Calculated properties

At the r2SCAN+rVV10 level, HfO2:Tm (Pca2₁, 6.25% cation-site substitution, 1.56% of O sites vacant for charge balance) (fully relaxed (zero stress), one Hf30Tm2O63 SQS realization, single ferroelectric domain, Voigt axes 1 ∥ long lattice vector and 3 ∥ P counted from fluorite) (remark: not checked against measurements) shows an elastic constant C44 of 92 GPa, an elastic constant C55 of 88 GPa and an elastic constant C66 of 126 GPa.
At the r2SCAN+rVV10 level, (Sr, W)-codoped t-HfO2 (P42/nmc) with dopants on 3.12% and 3.12% of cation sites, respectively (stress-free, Hf30SrWO64 SQS supercell, one configuration) (remark: the tetragonal cell is distorted, and is tetragonal only on average) shows an effective coordination number of Sr of 7.8, a mean bond length of Sr of 2.431 Å, an effective coordination number of Hf of 6.6, a mean bond length of Hf of 2.133 Å, an effective coordination number of W of 4.9 and a mean bond length of W of 1.875 Å.
According to r2SCAN ΔSCF on r2SCAN+rVV10 geometries, a surface Cu atom (bonded to 9 Cu, and to 2 C of the adsorbate; 0.2 Å above the adsorbate-free surface's top heavy atom) beside the adsorbed product of the step Et* → CH2=CH2* + H* (earlier: Et is adsorbed alone) on uncovered (111) face of copper (areal coverage of 1.14 per square nanometer) (remark: the product may have lower forms) has a core-level Cu 2p3/2 binding energy (from the Fermi level, calibrated to one measured line) of 933.00 eV, a core-level Cu 2p3/2 binding-energy shift (relative to the substrate's own line) of 0.19 eV, an initial-state part of the Cu 2p3/2 shift (relative to the substrate's own line) of 0.30 eV and a final-state (screening) part of the Cu 2p3/2 shift (relative to the substrate's own line) of -0.11 eV.
At the r2SCAN+rVV10 level, the added Ni atom (originally bonded to 3 Ni) carrying 2 Cl and 2 N2H4 on Ni(111) carrying one adatom (1.30 nm² surface cell) (remark: a state may be metastable) shows a Bader charge of the Ni atom of 0.75 e, a total Bader charge of the ligands of -1.04 e, an outward displacement of the Ni atom of 0.46 Å, a length of the Ni atom's shortest bond to the surface of 2.45 Å and a number of the Ni atom's remaining bonds to the surface of 1.
At the PBEsol level, the band of the Hf-O stretch of O bonded to two Hf (mixed with the antisymmetric Hf-O stretch of O bonded to three Hf; skeletal bend at Hf bonded to Cl and four O; one mode per cell) at the reacting site after the step O-H* + (O)2HfCl2* → (O)3HfCl* + HCl (earlier: HfCl4 binds at O-H and loses Cl as HCl, then the grafted group loses Cl as HCl to another O-H; one surface proton had also moved) on hydroxylated monoclinic HfO2(001), with 7.6 bridging OH per nm² (1.1 nm² cell) (remark: such values missed their lab check in r2SCAN+rVV10; the product may have lower forms; less sure, as it couples to atoms that were held) shows a harmonic wavenumber of 555 cm-1.
According to PBE0-D3(BJ)//ωB97X-D3(BJ), the gas-phase dissociative electron attachment e⁻ + Hf(NMe2)3(OAc) → Hf(NMe2)2(OAc) + NMe2⁻ (remark: not checked against measurements) has a thermochemical threshold energy at 0 K of 3.62 eV.
At the r2SCAN+rVV10 level, initially bare tetragonal SrTiO3(001), TiO2-ended, after adsorbing 5.0 HBr per nm² (1.21 nm² cell) (remark: a rebuilt layer, which a real surface needn't reach) shows a mean Bader charge before the modification (surface O bonded to 1 H of the added atoms) of -1.25 e, a mean Bader charge after the modification (surface O bonded to 1 H of the added atoms) of -1.32 e, a mean length of the intact back bonds to Sr, Ti before the modification (surface O bonded to 1 H of the added atoms) of 2.262 Å and a mean length of the intact back bonds to Sr, Ti after the modification (surface O bonded to 1 H of the added atoms) of 2.400 Å.
At the r2SCAN+rVV10//rev-vdW-DF2 level, the reaction TiF4* + Si* → TiF3* + SiF* on Si/Ti-terminated Ti5Si3(0001) (remark: the same calculation in rev-vdW-DF2 missed its lab check; run without spin, with rev-vdW-DF2's change with spin added; the program warned about an electronic state; a lower path, on which other bonds change too, may exist) shows an activation barrier from the separately adsorbed reactants of 1.54 eV.
According to r2SCAN+rVV10, the band of the rock of CH3 bonded to three Mo (mixed with the torsion of CH3 bonded to three Mo; the lower in wavenumber of 2 such; one mode per cell) at the reacting site after the step AlMe3 → AlMe2* + Me* on uncovered (110) face of molybdenum (cell area 1.1 nm²) (remark: the product may have lower forms) has a share of the named motion in the band of 68 %.
According to r2SCAN, an O atom (bonded to 3 Ga; to 2 Ga without the defect; 3.53 Å from the defect) at an O vacancy with one H 2.5 Å away (charge +1; as H on metal; the missing O was bonded to 3 Ga; the metals nearest to the vacant site are Ga at 1.8 Å, Ga at 2.2 Å, Ga at 2.3 Å, Zn at 2.8 Å and Ga at 3.1 Å) in amorphous InGaZnO_x (In/Ga/Zn molar ratio 1/4/1) (remark: not checked against measurements; a learned potential made the glass; without the cell's charged background, about 0.2 eV higher per unit of positive charge; with the core hole its sign may differ) has an initial-state O 1s binding-energy shift (relative to its element's mean in the defect-free film) of -0.28 eV and an initial-state O 1s binding-energy shift (relative to the same atom without the defect) of 0.09 eV.
According to r2SCAN ΔSCF on r2SCAN+rVV10 geometries, an O atom (in C12H10Co2O6; bonded to C, and to Al of the surface; O-C 1.28 Å, O-surface Al 1.88 Å; one of 3 alike) of reacted dicobalt hexacarbonyl tert-butylacetylene (rearranged) on AlN(10-10) (clean surface) (areal coverage of 0.59 per square nanometer) (remark: its lab check passed, but had no case like this; other products may be lower) has a core-level O 1s binding energy (from the vacuum level of the adsorbate-free surface, calibrated to one measured line) of 536.99 eV.
At the ωB97X-D3(BJ) level, the gas-phase protolysis Pt(CH2CHCH2)2 + CH3SH → Pt(CH2CHCH2)(CH3S) + CH3CHCH2 shows an activation entropy at 298 K and 1 bar (from separated reactants, singlet path) of -162.7 J/(mol K) and a zero-point contribution to the activation enthalpy (from separated reactants, singlet path) of -3.4 kJ/mol.
At the HSE06-D3(BJ)//r2SCAN+rVV10 level, the etch step (*CH2)SiF(CH3)2 + HF(g) → *CH3 + SiF2(CH3)2(g) (HF breaking the last Si-C back bond) on (101)-oriented α-cristobalite SiO2 with 4.9 single surface silanol groups per square nanometer (1.63 nm² surface cell) (remark: r2SCAN+rVV10 missed its lab check on barriers) shows an activation barrier (from the adsorbed state) of 1.63 eV, a transition-state energy (relative to the separated reactants) of 1.31 eV and a reverse barrier (from the adsorbed products) of 2.74 eV.
According to r2SCAN+rVV10, the etch step (*GeH)(*Si)2Si(OH) + HBr(g) → (*GeH)(*Si)SiBr(OH) + *SiH (HBr breaking the Si-Si back bond) on Si0.5Ge0.5(100), with OH on each dimer's Si and H on its Ge, on alternate sides of the row (at a site where one Si atom starts bonded to O at 1.66, Si at 2.35, Si at 2.37, Ge at 2.47 Å, 1.22 nm² cell) (remark: not checked against measurements; one random arrangement of the alloy; other bonds change too) has a reaction energy (from the separated reactants to the product) of -0.58 eV.
At the PBEsol level, the band of the symmetric Ru-C stretch of CH2 bonded to C and two Ru (one mode per cell) at the reacting site after the step Et* → CH2=CH2* + H* (earlier: Et is adsorbed alone) on uncovered (0001) face of ruthenium (cell area 1.0 nm²) (remark: not checked against measurements; the product may have lower forms) shows an infrared intensity (per cell, field normal to the surface) of 0.2 km/mol.
According to rev-vdW-DF2, an ordered monolayer of the alcohol C4H10O (R-OH → RO* + ½ H2, R = butyl) on clean Pt(111) single-crystal surface (Γ = 3.75 molecules nm⁻², 1/cell) (remark: this kind of calculation missed its lab check; such changes were mostly too negative) has a change in work function on coating of -1.03 eV.
At the PBEsol ΔSCF on r2SCAN+rVV10 geometries level, an N atom (in C16H41N4Ta; bonded to H, 2 C and Ta) of reacted Ta(NtBu)(NEt2)3 (turned into C16H41N4Ta (with H2 from the slab, on O)) on OH-terminated amorphous Al2O3 (7.2 OH nm⁻²) (areal coverage of 0.45 per square nanometer) (remark: not checked against measurements; one small patch, and a learned potential made the glass; the surface is metastable, as it has a lower form; other products may be lower) shows a core-level N 1s binding-energy shift (relative to N bonded to 2 C and Ta in gaseous Ta(NtBu)(NEt2)3) of 1.98 eV.
At the HSE06 level, an O-on-N antisite defect neighboring a B atom occupying a Si lattice site in sinoite (disilicon dinitride oxide) (charge -1, spin 1/2, about C1 symmetry, nucleus: N with 1 B at 1.54 Å and 2 Si at 1.69 to 1.71 Å, 1.54 Å from the atom with the most spin) (remark: this charge is never the stable one) shows an isotropic ¹⁴N hyperfine coupling a of 51.3 MHz, an axial ¹⁴N hyperfine coupling b (A∥ = a + 2b) of 2.30 MHz, a quadrupole coupling eQVzz/h of ¹⁴N of -2.18 MHz, a field-gradient asymmetry η of 0.87, a net spin on the atom (in its Voronoi cell) of 0.062 electrons and a net s spin on the atom (in its PAW sphere) of 0.015 electrons.
At the r2SCAN on r2SCAN+rVV10 geometries level, a C atom (bonded to O and Co; one of 6 alike) of intact adsorbed dicobalt hexacarbonyl tert-butylacetylene on hydroxyl-covered monoclinic ZrO2(-111) with a bridging OH density of 4.5 × 10¹⁴ cm⁻² (areal coverage of 0.75 per square nanometer) (remark: at best metastable, as a reacted form is lower; less sure, as electrons probably drifted into a level that the hole pulls down) shows a Bader charge of C (with the core hole, counting its charge) of 0.46 e and an adsorbate's gain of Bader electrons with the core hole (which overstates the charge transfer) of 0.19.
At the r2SCAN+rVV10 level, an unsupported (010) nanosheet comprising 6 cationic layers of orthorhombic Pca21-Hf0.5Zr0.5O2 (polar c axis, alternating Hf and Zr planes, 2 O adsorbed as peroxide on each surface per 27 Å² cell) (remark: not checked against measurements) shows a surface stress along the cell's 5.06 Å edge (positive if tensile) of 2.88 N/m, a surface stress perpendicular to the cell's 5.06 Å edge (positive if tensile) of 4.21 N/m and a magnitude of the shear surface stress along the cell's 5.06 Å edge of 0.83 N/m.
According to binary-encounter-Bethe (BEB) theory on G0W0 levels//ωB97X-D3(BJ), gaseous TaCl4(OAc) (name: (acetato)tetrachlorotantalum) (remark: not checked against measurements) has an electron-impact ionization rate coefficient (Maxwellian electrons, kT = 2 eV) of 3.8e-16 m³/s, an electron-impact ionization rate coefficient (Maxwellian electrons, kT = 3 eV) of 3.9e-15 m³/s, an electron-impact ionization rate coefficient (Maxwellian electrons, kT = 5 eV) of 2.9e-14 m³/s and an electron-impact ionization rate coefficient (Maxwellian electrons, kT = 10 eV) of 1.6e-13 m³/s.
According to B3LYP-D4/C-PCM, the intermediate in aqueous HF cleavage of the Zr-N bond of ZrF3-NH2, a cluster model of an oxidised Zr nitride surface (3 further explicit waters, etchant at 1 mol/L, a path on which the metal first binds the new group; at this point: with the bond whole and a new group other than water on the metal) has a Zr-N distance (bond to the leaving group) of 2.380 Å, a Zr-O distance (new bond) of 2.244 Å and an angle between the new bond and the bond to the leaving group of 83 degrees.
According to LAK on r2SCAN geometries, an O atom (bonded to 3 In and 1 Ga at 1.96 to 2.25 Å) in amorphous In-Ga-O with In:Ga = 1:1 (quenched, defect-free, sample ID 7) (remark: such values missed their lab check; a learned potential made the glass) has a quadrupole coupling C_Q of ¹⁷O of -1.68 MHz.
According to r2SCAN+rVV10, an unsaturated bond on a C atom bonded to three Si atoms, close to the interface of SiO2 on the polar faces of 4H-SiC, model 4 (0.7 Å into the 4H-SiC from interface 2, the C face, (000-1), of 4H-SiC against SiO2, total charge 0, reaction: C• + H2 → C-H + H) (remark: one path at one site in one model; the same calculation in HSE06 missed its lab check) has a forward barrier of 0.40 eV, a reverse barrier of 0.25 eV and a reaction energy (final less initial state) of 0.15 eV.
According to r2SCAN, layered hexagonal phase of BeO with a magnesium cation fraction of 8.33%, constrained to stay flat (stress-free, Be44Mg4O48 SQS supercell, one configuration) (remark: not checked against measurements) has a lattice constant a of 2.739 Å and a lattice constant c of 5.132 Å.
According to r2SCAN+rVV10, one Y atom on a substrate-free InSe single layer with an isolated Se vacancy in the uppermost Se plane (remark: this method missed its lab check; may not be converged) has an energy relative to the free atom (at the transition state for passing through) of -3.35 eV, an energy relative to bulk Y (at the transition state for passing through) of 0.98 eV and an energy relative to an adatom on the pristine sheet (at the transition state for passing through) of 0.15 eV.
According to rev-vdW-DF2, subsurface O interstitial at the Al-terminated θ-CuAl2(001) surface (O coverage 5.5 atoms/nm² (4 per cell), most weakly bound atom at its most stable site 2.15–5 Å below the surface, the rest staying adsorbed) has a largest displacement of a host atom (in the cell, from all its O atoms together) of 0.66 Å and a strain energy of the host lattice (in the cell, from all its O atoms together) of 0.88 eV.
At the r2SCAN level, an extra Fe atom in organosilicate glass (SiCOH) with one methyl group to each Si (charge +2, mean over cells' lowest sites) (remark: the glass is a bond-switching model) shows a Bader charge of Fe of 1.47 e and a net spin moment of 4 μB.
According to r2SCAN-D4/SMD//B3LYP-D4, the aqueous cleavage of the Al-N bond of AlCl2(H2O)-NHAl(OH)2(H2O) (a cluster model of AlN) by H2O2 (keeping its O-O bond) (3 further explicit waters, etchant at 1 mol/L, a path on which the metal first binds the new group) (remark: this method missed its lab check; includes the metal's uptake of water; the metal may hold too few waters; forms with a further bridge, which can be much lower, were left out) has a Gibbs energy of the reactant complex relative to the separated reactants (25 °C) of -26.6 kJ/mol, a Gibbs energy of the first transition state relative to the separated reactants (Al-O forms and H transfer, 25 °C) of 5.2 kJ/mol, a Gibbs energy of the intermediate relative to the separated reactants (with the bond whole and a new group other than water on the metal, 25 °C) of -7.3 kJ/mol, a Gibbs energy of the second transition state relative to the separated reactants (Al-N breaks, 25 °C) of 49.8 kJ/mol and a Gibbs energy of the product complex relative to the separated reactants (25 °C) of -63.1 kJ/mol.
At the r2SCAN level, substitutional Zr on the W site in amorphous W36Si14N50 (arithmetic mean over sites) (remark: not checked against measurements; a learned potential made the glass; only 2 sites gave a value; sites were chosen for an easy hop of the host's atom) shows a binding energy to a neighbouring W vacancy (positive if they attract) of 0.61 eV and an activation energy of the vacancy hop relative to W's own (barrier difference less binding) of -1.06 eV.
According to r2SCAN, polar orthorhombic (Pca21) HfO2 with Al on 6.25% of the cation sites and W on 3.12% of the cation sites (stress-free, Hf29Al2WO64 SQS supercell, one configuration) (remark: not checked against measurements; uncertain, as one strain is very soft) has a Hill bulk modulus of 163 GPa and a Hill shear modulus of 100 GPa.
According to r2SCAN on HSE06 geometries, a W atom occupying a Ge lattice site in rutile germanium(IV) oxide (charge +1, spin 1/2, about D2h symmetry, nucleus: O with 3 Ge at 1.85 to 1.92 Å, 4.51 Å from the atom with the most spin, mean of 4 alike) has a quadrupole coupling eQVzz/h of ¹⁷O of 7.71 MHz and a net spin on the atom (in its Voronoi cell) of 0.003 electrons.